We ran HSE06 on a v_Se^{×} center in a sheet of GaNi5Se2 (32 atoms/cell) and found that its calculated HOMO-LUMO gap is 0.000 eV.

When a v_Pd^{×} center in PdRb2F3Br (#38) (28 atoms/cell) is calculated with r²SCAN+D3(BJ)-ATM, the calculated largest energy gap near the Fermi level is 2.392 eV and the calculated HOMO-LUMO gap is 0.352 eV.

We ran PBEsol on a v_Zr^{×} center (site 1 of 3) in Cu3Zr5 (#123) (32-site supercell, μ_Zr at the Zr-rich limit) and found that its E_f is 2.08 eV.

When ordered ScSbSe1.5S1.5 (#6) is calculated with PET-OMat-S+D3(BJ) (machine-learned potential), the E_form is -1.07 eV/atom.

When Zr2Sn3S7Se3 (Cm) is calculated with rVV10, the me* is 1.03 mₑ.

We ran r2SCAN on Pb substituting for Ag in Co2NiAg (I4/mmm) (1 in 9) and found that its electronic density of states near the Fermi level (within about 0.4 eV) is 0.873 states/eV per atom, its degree of spin polarisation around EF is -67.16 % and its maximum site-projected spin moment is 2.048 Bohr magnetons.

We ran SOGGA on SnInYBr6 (#149) and found that its hole eff. mass (directional harmonic avg.) is 1.310 mₑ.

We ran optB88-vdW on BiPbSbO6 (#149) and found that its bulk modulus is 86 GPa.

We ran optB88-vdW on a Zr_i^{×} center in vacancy-ordered double perovskite caesium zirconium chloride (36-atom cell, μi = μi(pure element)) (remark: doubtful: it includes the strain energy of another functional's geometry) and found that its E_f is 2.20 eV.

We ran AM05 on a Co_Al center (4-fold site) in C2A (#46) (on 1 of 8 sublattice sites) and found that its cell spin magnetic moment is 4 Bohr magnetons and its maximum site-projected spin moment is 2.785 Bohr magnetons.

We ran PBEsol on Al2Pt3Sc (#194) and found that its lowest optical phonon frequency at Γ (imaginary shown as negative) is 48.71 1/cm.

We ran BEEF-vdW on GeSiC (Cm) and found that its electronic density of states near the Fermi level (within about 0.4 eV) is 0.107 states/eV per atom.

When Ta2Pd18InGa3 (I4/mmm) is calculated with HSE06 (remark: doubtful: it includes the strain energy of another functional's geometry), the ΔE_mix vs. I4/mmm TaPd9Ga2 and I4/mmm TaPd9In2 is 3.051 meV per atom.

We ran HSE06 on ZnPd2Mg6 (#164) (remark: doubtful: it includes the strain energy of another functional's geometry) and found that its E_form is -0.41 eV/atom.

When the (110) surface plane of Cr5Mo4 (#139) (18.9 Å thick film) is calculated with LDA, the electronic density of states near the Fermi level (within about 0.2 eV) is 0.894 states/eV per atom.

We ran HSE06 on a Ti_Mo^{×} center (site 3 of 3) in Mo3TiSe8 (#25) (48-atom cell, μi = μi(pure element)) (remark: doubtful: it includes the strain energy of another functional's geometry) and found that its E_f is -0.48 eV.

We ran PBEsol on InY3S (#63) and found that its atomic volume is 25.4 Å³/atom.

When a v_Cu^{×} center (12-fold site) in CuAg2 (#164) (36-site supercell, μ_Cu at the Cu-rich limit) is calculated with r2SCAN, the E_f is 0.84 eV.

When the (11-20) surface plane of InAu4Sc2Mg (#166) (11.7 Å thick film) is calculated with r²SCAN+SOC (remark: doubtful: it includes the strain energy of another functional's geometry), the surface energy γ is 1.10 J m⁻².

When PdPt14W (#123) is calculated with r2SCAN, the electronic density of states near the Fermi level (within about 0.4 eV) is 1.151 states/eV per atom.

We ran HSE06 on Pd substituting for Si in cubic CaSiO3 perovskite (Pm-3m) (25% Pd) and found that its calculated largest energy gap near the Fermi level is 3.705 eV and its calculated HOMO-LUMO gap is 2.765 eV.

When Rb2GeClBr3 (Immm) is calculated with rSCAN, the hole eff. mass (directional harmonic avg.) is 0.173 mₑ.

We ran PBEsol on PbSnZnRh4Fe (#119) and found that its E_form is -0.20 eV/atom.

When InNaGe2O6 (#15) is calculated with PBEsol+D3(BJ), the calculated largest energy gap near the Fermi level is 2.514 eV and the calculated HOMO-LUMO gap is 2.514 eV.

When a neutral Sb-on-Ga antisite in GaAl5Sb6 (R3) (48-atom cell, from the pure elements) is calculated with optB88-vdW (remark: doubtful: it includes the strain energy of another functional's geometry), the E_f is 1.77 eV.

In the lab, undoped CdCu2SiS4 (orthorhombic, Pmn21) shows a band gap of 2.45 eV. When a Sn_S center (site 2 of 3) in wurtzite-stannite CdCu2SiS4 (on 1 of 16 sublattice sites) is calculated with optB88-vdW (remark: doubtful), the calculated largest energy gap near the Fermi level is 0.230 eV.

We ran PBEsol on the (110) surface plane of Sn2Ag4Ba3 (#12) (8.9 Å thick film) and found that its WF is 3.42 eV.

When Hf2Ti2SnS10 (C2/m) is calculated with rVV10 (remark: without LO-TO splitting), the highest phonon wavenumber at q = 0 (without LO–TO splitting) is 334 1/cm.

When Zn2HgSe2Te (#156) is calculated with HISS, the me* is 0.10 mₑ.

We ran r2SCAN on an O_i^{×} center in IrRb2CsO4 (#119) (32 atoms/cell) and found that its largest host-atom relaxation distance is 1.771 Å.

We ran PBEsol on Ga2Y5Ge2 (#8) and found that its atomic volume is 23.4 Å³/atom.

When an O_i^{×} center in Ti3SiN2 (#194) (48-atom cell, μi = μi(pure element)) is calculated with PBEsol, the E_f is -2.31 eV.